Simulation summary

| Compound | Case | Theory | Remark | Binding energy Eb of the zinc 2p3/2 level with respect to the vacuum level of the surface without adsorbates (calibrated to one measured line) [eV] |
|---|---|---|---|---|
| fluorinated ZnO(10-10) (wurtzite) with F at 11.9 per nm² | surface Zn atom (bonded to 3 F and O, and to Cl of the adsorbate; 1.4 Å below the adsorbate-free surface's top heavy atom) beside reacted AlCl3 (split into AlCl2 (on F and O) and Cl (on Zn)), coverage 0.75 × 10¹⁴ cm⁻² | PBEsol ΔSCF on r²SCAN+rVV10 geometries | its lab check passed, but had no case like this; the surface is metastable, as it has a lower form; its calibration, in a metal, may not carry over; other products may be lower | 1028.34 |